Relaxed structures from a DFT study of the reaction O-H* + O-ZrCl3* → (O)2ZrCl2* + HCl (later ligand exchange; following O-H* + ZrCl4 → O-ZrCl3* + HCl; the grafted Zr is bonded to one O and two OH of the surface) on hydroxylated hexagonal La2O3(0001), with 10.0 OH per nm²

They can include metastable forms and reference structures, such as a clean host or a free molecule. Learned potentials proposed many of the starting structures, and made any amorphous part.

A slab (Cl2H10La36O60Zr), relaxed in r2SCAN+rVV10 with the first 45 atoms held:
109
Lattice="11.7859 0 0 -5.893 10.2069 0 0 0 27.5" pbc="T T F"
O 1.963 1.134 6
O 5.892 1.134 6
O 9.82 1.134 6
O -0.001 4.536 6
O 3.927 4.536 6
O 7.856 4.536 6
O -1.966 7.938 6
O 1.963 7.938 6
O 5.892 7.938 6
La -0.001 2.267 6.603
La 3.928 2.267 6.603
La 7.856 2.267 6.603
La -1.965 5.67 6.603
La 1.963 5.67 6.603
La 5.892 5.67 6.603
La -3.93 9.072 6.603
La -0.001 9.072 6.603
La 3.928 9.072 6.603
O 3.926 0 8.106
O 7.855 0 8.106
O 11.784 0 8.106
O 1.962 3.402 8.106
O 5.891 3.402 8.106
O 9.82 3.402 8.106
O -0.002 6.805 8.106
O 3.926 6.805 8.106
O 7.855 6.805 8.106
La 1.96 1.131 9.585
La 5.888 1.131 9.585
La 9.817 1.131 9.585
La -0.005 4.533 9.585
La 3.924 4.533 9.585
La 7.853 4.533 9.585
La -1.969 7.936 9.585
La 1.96 7.936 9.585
La 5.888 7.936 9.585
O -0.004 2.265 10.241
O 3.924 2.265 10.241
O 7.853 2.265 10.241
O -1.968 5.668 10.241
O 1.96 5.668 10.241
O 5.889 5.668 10.241
O -3.933 9.07 10.241
O -0.004 9.07 10.241
O 3.924 9.07 10.241
O 5.891 7.895 11.911
O 5.889 1.092 12.022
O 1.933 1.199 12.032
O 9.845 1.152 12.001
O 4.009 4.543 12.044
O 7.798 4.569 12.099
O -1.94 7.913 12.13
O 1.883 7.904 12.269
O -0.01 4.544 12.437
La 7.881 2.243 12.724
La 3.932 2.254 12.719
La -4.022 9.113 12.703
La -0.054 9.118 12.671
La 4.025 9.088 12.673
La -0.03 2.15 12.792
La 2.09 5.591 12.759
La -2.085 5.654 12.784
La 5.88 5.764 12.765
O 5.848 9.879 13.966
O 4.084 7.063 14.169
O -4.096 7.233 14.23
O 5.955 2.823 14.281
O 9.37 3.301 14.342
O 8.053 0.286 14.431
O 2.583 3.365 14.416
O 3.666 0.285 14.46
H 5.823 3.65 14.808
O 1.6 5.91 15.116
O -0.081 8.701 15.055
O -1.738 5.946 15.201
O 0.06 2.175 15.277
La 2.156 8.112 15.422
O 5.849 5.231 15.451
La -0.066 4.437 15.727
La 5.889 7.797 15.737
La 5.937 0.799 15.838
La -2.231 8.134 15.81
La 9.786 1.3 15.909
La 2.17 1.492 15.889
La 8.09 4.62 15.954
La 3.611 4.865 16.061
O 4.129 9.272 16.484
O -4.252 9.487 16.684
O 4.32 2.49 16.815
O 7.587 2.299 16.858
O -3.793 6.689 17.163
O -1.763 3.718 17.278
O 1.716 3.669 17.308
O 3.408 6.9 17.324
O 1.65 9.348 17.519
O -1.229 9.688 17.485
H -4.485 9.29 17.606
H 7.846 2.121 17.773
H 4.37 2.446 17.776
H 7.664 6.885 18.049
H 0.828 9.201 18.01
H -1.754 3.351 18.168
H 1.596 3.688 18.261
H -1.697 9.925 18.289
Zr 3.506 8.575 18.375
Cl 9.9 0.971 18.918
Cl 5.928 8.103 19.042
O 2.609 8.205 20.073
H 2.167 8.387 20.899

A slab (Cl2H10La36O60Zr), relaxed in r2SCAN+rVV10 with the first 45 atoms held:
109
Lattice="11.7859 0 0 -5.893 10.2069 0 0 0 27.5" pbc="T T F"
O 1.963 1.134 6
O 5.892 1.134 6
O 9.82 1.134 6
O -0.001 4.536 6
O 3.927 4.536 6
O 7.856 4.536 6
O -1.966 7.938 6
O 1.963 7.938 6
O 5.892 7.938 6
La -0.001 2.267 6.603
La 3.928 2.267 6.603
La 7.856 2.267 6.603
La -1.965 5.67 6.603
La 1.963 5.67 6.603
La 5.892 5.67 6.603
La -3.93 9.072 6.603
La -0.001 9.072 6.603
La 3.928 9.072 6.603
O 3.926 0 8.106
O 7.855 0 8.106
O 11.784 0 8.106
O 1.962 3.402 8.106
O 5.891 3.402 8.106
O 9.82 3.402 8.106
O -0.002 6.805 8.106
O 3.926 6.805 8.106
O 7.855 6.805 8.106
La 1.96 1.131 9.585
La 5.888 1.131 9.585
La 9.817 1.131 9.585
La -0.005 4.533 9.585
La 3.924 4.533 9.585
La 7.853 4.533 9.585
La -1.969 7.936 9.585
La 1.96 7.936 9.585
La 5.888 7.936 9.585
O -0.004 2.265 10.241
O 3.924 2.265 10.241
O 7.853 2.265 10.241
O -1.968 5.668 10.241
O 1.96 5.668 10.241
O 5.889 5.668 10.241
O -3.933 9.07 10.241
O -0.004 9.07 10.241
O 3.924 9.07 10.241
O 5.889 7.924 11.933
O 5.895 1.057 12.044
O 9.878 1.15 12.037
O 3.988 4.569 12.04
O 1.902 1.195 12.054
O 7.806 4.557 12.083
O -1.94 7.903 12.093
O 1.908 7.893 12.217
O -0.021 4.556 12.312
La 7.882 2.229 12.683
La 3.921 2.259 12.688
La 5.897 5.765 12.732
La -3.979 9.097 12.735
La -0.041 9.07 12.652
La 4.014 9.084 12.72
La -0.022 2.225 12.807
La 2.061 5.591 12.755
La -2.091 5.67 12.794
O 5.941 9.835 14.139
O 5.952 2.88 14.186
O 7.668 7.12 14.155
O 4.048 7.17 14.267
O 3.708 0.358 14.424
O 9.248 3.192 14.365
O 2.621 3.326 14.395
O 8.099 0.173 14.488
H 5.82 3.725 14.696
O -0.073 8.662 15.023
O 1.657 5.862 15.121
O -1.803 5.848 15.187
O 0.016 2.316 15.317
O 5.824 5.202 15.342
La 5.849 0.838 15.614
La 2.073 8.026 15.608
La 5.989 7.789 15.661
La 2.087 1.444 15.805
La 9.77 1.362 15.89
La 8.028 4.561 15.897
La 3.655 4.786 16.02
La -0.064 4.607 16.113
La -1.968 7.935 16.21
O 4.222 9.295 16.635
O 4.284 2.404 16.746
O 7.498 2.199 16.802
O -4.038 9.424 16.82
O 7.843 6.595 17.193
O -1.917 3.575 17.314
O 1.815 3.596 17.389
O -0.271 6.681 17.391
O 3.746 6.827 17.412
O -0.748 9.764 17.576
H 7.694 2.07 17.739
H 4.361 2.348 17.703
H -4.323 9.242 17.727
H 7.554 6.758 18.1
H 0.262 7.111 18.068
O 1.751 8.684 18.095
H 0.904 9.178 18.148
H 9.792 3.28 18.228
H 1.848 3.544 18.348
Zr 3.764 8.544 18.337
H -1.187 10.113 18.356
Cl 9.574 0.879 19.092
Cl 5.965 8.204 19.473

A slab (Cl2H10La36O60Zr), relaxed in r2SCAN+rVV10 with the first 45 atoms held:
109
Lattice="11.7859 0 0 -5.893 10.2069 0 0 0 27.5" pbc="T T F"
O 1.963 1.134 6
O 5.892 1.134 6
O 9.82 1.134 6
O -0.001 4.536 6
O 3.927 4.536 6
O 7.856 4.536 6
O -1.966 7.938 6
O 1.963 7.938 6
O 5.892 7.938 6
La -0.001 2.267 6.603
La 3.928 2.267 6.603
La 7.856 2.267 6.603
La -1.965 5.67 6.603
La 1.963 5.67 6.603
La 5.892 5.67 6.603
La -3.93 9.072 6.603
La -0.001 9.072 6.603
La 3.928 9.072 6.603
O 3.926 0 8.106
O 7.855 0 8.106
O 11.784 0 8.106
O 1.962 3.402 8.106
O 5.891 3.402 8.106
O 9.82 3.402 8.106
O -0.002 6.805 8.106
O 3.926 6.805 8.106
O 7.855 6.805 8.106
La 1.96 1.131 9.585
La 5.888 1.131 9.585
La 9.817 1.131 9.585
La -0.005 4.533 9.585
La 3.924 4.533 9.585
La 7.853 4.533 9.585
La -1.969 7.936 9.585
La 1.96 7.936 9.585
La 5.888 7.936 9.585
O -0.004 2.265 10.241
O 3.924 2.265 10.241
O 7.853 2.265 10.241
O -1.968 5.668 10.241
O 1.96 5.668 10.241
O 5.889 5.668 10.241
O -3.933 9.07 10.241
O -0.004 9.07 10.241
O 3.924 9.07 10.241
O 5.892 7.924 11.944
O 5.903 1.062 12.025
O 9.878 1.147 12.03
O 1.9 1.194 12.066
O 4.006 4.57 12.055
O 7.808 4.567 12.109
O -1.953 7.911 12.095
O 1.894 7.878 12.195
O -0.025 4.551 12.283
La -0.043 9.081 12.645
La 3.935 2.247 12.703
La 7.886 2.225 12.684
La 2.057 5.586 12.732
La -3.99 9.101 12.743
La 3.985 9.075 12.722
La -0.029 2.23 12.801
La -2.075 5.674 12.788
La 5.9 5.778 12.751
O 5.977 2.825 14.226
O -4.094 7.193 14.211
O 5.845 9.823 14.181
O 4.036 7.187 14.31
O 8.145 0.123 14.448
O 3.71 0.363 14.43
O 9.287 3.166 14.356
O 2.663 3.317 14.411
H 5.837 3.676 14.717
O -0.106 8.667 14.989
O 1.62 5.819 15.064
O -1.789 5.811 15.185
O 0.063 2.306 15.303
O 5.846 5.2 15.327
La 2 7.987 15.628
La 5.881 0.799 15.706
La 5.967 7.849 15.702
La 9.817 1.266 15.816
La 2.136 1.445 15.84
La 8.046 4.538 15.882
La 3.662 4.79 15.973
La -0.05 4.576 16.109
La -2.01 7.937 16.154
O 7.559 2.211 16.782
O 4.336 2.455 16.752
O -4.041 9.399 16.791
O 4.504 9.473 16.99
O 7.926 6.538 17.212
O -0.053 6.803 17.271
O -1.849 3.462 17.36
O 1.842 3.6 17.39
O 3.551 6.857 17.381
O -1 9.791 17.533
H 7.683 2.081 17.728
H 4.363 2.377 17.712
H -4.354 9.23 17.693
O 1.959 9.39 17.689
H 7.586 6.75 18.091
H 0.146 7.041 18.182
H 1.13 9.352 18.189
H -1.982 3.448 18.311
H 1.939 3.624 18.346
H -1.473 10.073 18.32
Zr 3.741 8.427 18.46
Cl 6.07 8.068 19.368
Cl 2.579 8.473 20.632

A slab (Cl2H10La36O60Zr), relaxed in r2SCAN+rVV10 with the first 45 atoms held:
109
Lattice="11.7859 0 0 -5.893 10.2069 0 0 0 27.5" pbc="T T F"
O 1.963 1.134 6
O 5.892 1.134 6
O 9.82 1.134 6
O -0.001 4.536 6
O 3.927 4.536 6
O 7.856 4.536 6
O -1.966 7.938 6
O 1.963 7.938 6
O 5.892 7.938 6
La -0.001 2.267 6.603
La 3.928 2.267 6.603
La 7.856 2.267 6.603
La -1.965 5.67 6.603
La 1.963 5.67 6.603
La 5.892 5.67 6.603
La -3.93 9.072 6.603
La -0.001 9.072 6.603
La 3.928 9.072 6.603
O 3.926 0 8.106
O 7.855 0 8.106
O 11.784 0 8.106
O 1.962 3.402 8.106
O 5.891 3.402 8.106
O 9.82 3.402 8.106
O -0.002 6.805 8.106
O 3.926 6.805 8.106
O 7.855 6.805 8.106
La 1.96 1.131 9.585
La 5.888 1.131 9.585
La 9.817 1.131 9.585
La -0.005 4.533 9.585
La 3.924 4.533 9.585
La 7.853 4.533 9.585
La -1.969 7.936 9.585
La 1.96 7.936 9.585
La 5.888 7.936 9.585
O -0.004 2.265 10.241
O 3.924 2.265 10.241
O 7.853 2.265 10.241
O -1.968 5.668 10.241
O 1.96 5.668 10.241
O 5.889 5.668 10.241
O -3.933 9.07 10.241
O -0.004 9.07 10.241
O 3.924 9.07 10.241
O 5.893 7.895 11.912
O 5.887 1.087 12.019
O 1.944 1.201 12.016
O 9.834 1.16 11.999
O 4.006 4.538 12.043
O 7.801 4.566 12.092
O -1.933 7.909 12.126
O 1.878 7.906 12.271
O -0.018 4.556 12.498
La 3.931 2.249 12.719
La 7.872 2.242 12.726
La 5.88 5.761 12.748
La -4.015 9.121 12.699
La -0.054 9.117 12.677
La 4.028 9.094 12.671
La -0.021 2.13 12.793
La 2.092 5.598 12.764
La -2.097 5.663 12.801
O 5.861 9.954 13.886
O 4.083 7.049 14.142
O -4.083 7.229 14.222
O 5.938 2.793 14.29
O 8.035 0.285 14.43
O 9.334 3.304 14.375
O 2.57 3.352 14.41
O 3.646 0.268 14.464
H 5.843 3.638 14.798
O 1.621 5.916 15.138
O -0.085 8.698 15.078
O -1.755 5.95 15.244
O 0.053 2.185 15.285
O 5.869 5.207 15.418
La 2.158 8.119 15.432
La -0.057 4.446 15.715
La 5.897 7.737 15.717
La -2.243 8.143 15.839
La 5.935 0.794 15.857
La 9.778 1.325 15.9
La 2.155 1.482 15.898
La 8.099 4.624 15.996
La 3.627 4.831 16.035
O 4.154 9.274 16.385
O -4.289 9.475 16.654
O 4.319 2.49 16.818
O 7.592 2.292 16.892
O -3.871 6.706 17.195
O -1.751 3.711 17.29
O 1.723 3.683 17.302
O 3.588 6.899 17.261
H -4.655 9.268 17.528
O -1.267 9.727 17.48
O 1.791 9.367 17.556
H 7.81 2.14 17.821
H 4.33 2.429 17.779
H 7.479 6.963 18.018
H -1.67 3.351 18.18
H 1.051 9.217 18.158
H 1.596 3.698 18.255
Zr 3.744 8.566 18.285
H -1.655 9.932 18.334
O 5.774 8.164 18.587
Cl 10.326 0.902 18.849
H 6.16 8.641 19.329
Cl 2.606 8.081 20.4

A slab (Cl2H10La36O60Zr), relaxed in r2SCAN+rVV10 with the first 45 atoms held:
109
Lattice="11.7859 0 0 -5.893 10.2069 0 0 0 27.5" pbc="T T F"
O 1.963 1.134 6
O 5.892 1.134 6
O 9.82 1.134 6
O -0.001 4.536 6
O 3.927 4.536 6
O 7.856 4.536 6
O -1.966 7.938 6
O 1.963 7.938 6
O 5.892 7.938 6
La -0.001 2.267 6.603
La 3.928 2.267 6.603
La 7.856 2.267 6.603
La -1.965 5.67 6.603
La 1.963 5.67 6.603
La 5.892 5.67 6.603
La -3.93 9.072 6.603
La -0.001 9.072 6.603
La 3.928 9.072 6.603
O 3.926 0 8.106
O 7.855 0 8.106
O 11.784 0 8.106
O 1.962 3.402 8.106
O 5.891 3.402 8.106
O 9.82 3.402 8.106
O -0.002 6.805 8.106
O 3.926 6.805 8.106
O 7.855 6.805 8.106
La 1.96 1.131 9.585
La 5.888 1.131 9.585
La 9.817 1.131 9.585
La -0.005 4.533 9.585
La 3.924 4.533 9.585
La 7.853 4.533 9.585
La -1.969 7.936 9.585
La 1.96 7.936 9.585
La 5.888 7.936 9.585
O -0.004 2.265 10.241
O 3.924 2.265 10.241
O 7.853 2.265 10.241
O -1.968 5.668 10.241
O 1.96 5.668 10.241
O 5.889 5.668 10.241
O -3.933 9.07 10.241
O -0.004 9.07 10.241
O 3.924 9.07 10.241
O 5.885 1.066 11.995
O 9.882 1.128 12.018
O 5.889 7.937 11.96
O 1.898 1.223 12.065
O 4.017 4.554 12.055
O 7.793 4.573 12.126
O -1.948 7.901 12.113
O -0.009 4.538 12.221
O 1.9 7.883 12.254
La -0.049 9.101 12.648
La 3.947 2.226 12.704
La 7.879 2.205 12.687
La -2.051 5.634 12.738
La 2.062 5.572 12.732
La -3.989 9.135 12.748
La 4.002 9.08 12.731
La -0.05 2.23 12.817
La 5.88 5.789 12.771
O 5.86 9.941 14.175
O 6 2.746 14.292
O 9.313 3.122 14.308
O 4.074 7.083 14.281
O -4.059 7.279 14.284
O 8.046 0.217 14.38
O 3.616 0.28 14.41
O 2.747 3.314 14.435
H 5.836 3.611 14.749
O -0.15 8.757 15.005
O -1.772 5.786 15.11
O 1.615 5.79 15.059
O 5.833 5.162 15.338
O 0.075 2.401 15.366
La 2 8.031 15.527
La 6.032 0.772 15.798
La 9.857 1.288 15.81
La 2.117 1.437 15.812
La 5.93 7.859 15.788
La 8.051 4.51 15.855
La 3.648 4.78 15.938
La -2.148 7.896 15.9
La -0.051 4.673 16.25
O 4.07 9.168 16.507
O 7.609 2.254 16.811
O 4.305 2.21 16.855
O -3.952 9.436 16.85
O 7.884 6.559 17.124
O -1.927 3.688 17.33
O -0.282 6.92 17.263
O 1.93 3.714 17.445
O 3.045 6.871 17.531
O 1.552 9.501 17.459
H 7.859 2.048 17.722
H -4.314 9.219 17.725
H 4.311 2.337 17.809
H 7.624 6.72 18.038
H 0.076 7.435 17.994
H 9.736 3.312 18.207
H 2.531 6.402 18.201
H 1.966 3.515 18.385
Zr 3.189 8.95 18.377
Cl 5.738 8.066 18.89
Cl 9.89 1.078 18.96
O 2.556 8.184 20.089
H 2.816 7.683 20.861
